{"formula": "MgZn3CdO5", "sg": "Cm", "xc": "GGA-PBEsol", "mean nearest-neighbour (NN) distance of zinc for a coordination number of 4 [Å]": 1.975, "mean nearest-neighbour (NN) distance of cadmium for a coordination number of 4 [Å]": 2.178}
{"formula": "SiGe", "sg": "P3m1", "case": "(11-20) surface, 6.0 Å film, hydrogen-capped", "xc": "rev-vdW-DF2", "remark": "doubtful: it includes the strain energy of another functional's geometry", "surface energy referenced to the bulk and molecular H₂ [J/m^2]": 0.359}
{"formula": "GeSb2Se2Te2", "sg": "R3m", "xc": "optB86b-vdW", "remark": "doubtful: the gap is so narrow that the bands may be crossed or inverted", "computed energy gap [eV]": 0.07}
{"formula": "AgLiCl₂", "sg": "R3m, rhombohedral", "case": "(112̄0) surface, 8.0 Å film", "xc": "GGA-PBEsol", "surface energy σ [J/m^2]": 0.14}
{"formula": "Hf₂SrBaO₆", "sg": "Cmmm, orthorhombic", "xc": "r²SCAN", "electron effective mass m* [m0]": 0.50}
{"formula": "layered perovskite VSr₂O₄", "xc": "r²SCAN", "density of states N(E) averaged over approximately EF ± 0.4 eV [states/eV per atom]": 0.266, "spin polarization P close to the Fermi level [%]": 94.86, "maximum site-projected spin moment [Bohr magnetons]": 0.795}
{"formula": "Ga₅InP₅Sb", "sg": "P3m1, trigonal", "case": "neutral P-on-Ga antisite defect (site 4 of 5), 36-atom cell, from the pure elements", "xc": "MS2", "remark": "doubtful: it includes the strain energy of another functional's geometry", "formation enthalpy [eV]": 2.94}
{"formula": "LiTa2S4", "sg": "P-3m1", "case": "sheet, 1 layer", "xc": "PBE+D3(BJ)", "workfunction [eV]": 5.78}